BaSrZr2O6 (space group Amm2)
functional: DFT-PBEsol
remark: doubtful
direction-averaged hole mass mh (harmonic mean): 1.248 m₀

monoclinic S6Se2SnW3 (space group No. 6), ε_biax = +2% in the (001) plane
functional: rev-vdW-DF2
mean density of states in a window of roughly ±0.4 eV centred on EF: 0.182 states/eV per atom

orthorhombic Br2HMgNa (space group No. 47)
functional: PBEsol+D3(BJ)
enthalpy of formation: -1.34 eV per atom

tetragonal zirconium(IV) oxide (space group No. 137), ε_biax = -4.5% in the (100) plane
functional: HSE06@PBE
calculated band gap Eg: 5.76 eV
measured: unstrained ZrO2 (tetragonal, P42/nmc): band gap = 5.8 eV

NbWSe4, sheet, +1.5% biaxial strain in its plane
functional: DFT (LDA)
mean density of states in a window of roughly ±0.2 eV centred on EF: 0.548 states/eV per atom

SeSnTe, isolated sheet, in the MoSeTe lattice
functional: PET-OMat-S (machine-learned potential)
lowest optical phonon frequency at Γ (imaginary shown as negative): 18.86 cm^-1

orthorhombic GaMn2Si (space group No. 31), FM state
functional: DFT-PBE
atomic volume: 13.1 Å³/atom

monoclinic HfN6Zr5 (space group No. 12), under +1.5% shear between [010] and [001]
functional: DFT-PBEsol
mean density of states in a window of roughly ±0.4 eV centred on EF: 0.303 states/eV per atom
ΔE vs. the undeformed cell: 1.424 meV per atom
shearing stress: 2.555 GPa

GeSi2O6 (space group C222)
functional: PBE0@PBE
calculated band gap Eg: 7.34 eV

orthorhombic CoCuNb (space group No. 74), uniaxial [001] strain of -1.2%
functional: DFT-PBEsol
net magnetization: 0.10 Bohr magnetons per atom

SrCaSn2O6 (space group P4/mmm)
functional: SevenNet-l3i5 (machine-learned potential)
remark: without LO-TO splitting
ω_max(Γ): 763 cm^-1

orthorhombic CuKO3Sc (space group No. 44)
functional: DFT-PBEsol
lattice constant a: 3.207 Å
length of lattice vector b: 3.894 Å
cell parameter along the c axis: 11.62 Å
volumetric mass density: 4.475 g cm⁻³
⟨dNN⟩: 1.988 Å